TaWC (P3m1); PET-MAD-S 1.6 (machine-learned potential); elastic modulus C44: 111.5 GPa
(010)-oriented SnMgO2 surface (P2_1/m), slab thickness = 7.0 Å; DFT-LDA (remark: doubtful: it includes the strain energy of another functional's geometry); E_surf: 0.90 J/m²
4H-SnS2 (P6_3mc); r²SCAN+D3(BJ); mean atomic volume: 23.0 A^3/atom
ordered Sc0.75Al0.25N (C2/m); r2SCAN meta-GGA; heat of formation: -1.92 eV per atom
ordered In0.5Ga0.5S0.25Se0.75 (Cm), 2D slab, 1L; HSE06@PBE; calculated E_gap: 2.51 eV
InGaAlPAs2 (Pm); PET-MAD-S 1.6 (machine-learned potential); heat of formation: -0.48 eV per atom
MgZrInC (P-6m2), V_{Zr}^0, 32-atom host supercell; r2SCAN meta-GGA; average DOS within approximately ±0.4 eV of the Fermi level: 0.374 states/eV per atom
(100)-oriented HInO2 surface (Pmn2_1), slab thickness = 8.3 Å; PW91; electron affinity (EA): 4.61 eV
(001)-oriented YNbO4 surface (P2/c), slab thickness = 5.3 Å; GGA-PBE (remark: doubtful: it includes the strain energy of another functional's geometry); E_surf: 0.77 J/m²
Ge (P43212), (001) surface, 8.8 Å film, hydrogen-capped; DFT-LDA; ionization energy: 4.78 eV
ordered Mg0.8Zn0.2O, (100) slab, slab thickness ca. 9 Å, Miller indices {211} in the underlying cubic lattice, Cu substitution at the outermost Mg positions; GGA-PBEsol; average nearest-neighbor distance: 1.973 Å; distance between the outermost atomic planes: 7.545 Å; distance from a substituted site to the nearest host atom in the film: 1.867 Å
Si3GeSn2 (Imm2), (100) surface, 6.2 Å film, hydrogen-capped; GGA-PBE; electron affinity (EA): 3.69 eV
(010)-oriented YSc2In2N5 surface (Imm2), slab thickness = 9.2 Å; DFT-LDA; E_surf: 1.13 J/m²
In2GaN3 (Cmc21), (100) surface, 10.4 Å film; GGA-PBE; E_surf: 1.37 J/m²
ordered Hf0.5Zr0.5O2 (Pmmn), Ta_{Zr}, 1 out of 8; GGA-PBEsol; substitution energy: 3.43 eV
NaLiTaNbO6 (R3); SevenNet-0 (machine-learned potential); elastic modulus C44: 41.11 GPa; Γ-point frequency of the computational cell's topmost phonon branch: 888.5 1/cm; mixing enthalpy with respect to R3 Li2TaNbO6 and R3 Na2TaNbO6: 14.17 meV/atom; VRH Poisson's ratio: 0.272; longitudinal acoustic velocity (polycrystalline average): 5.313 km s⁻¹; transverse wave speed cT in a polycrystalline solid: 2.976 km s⁻¹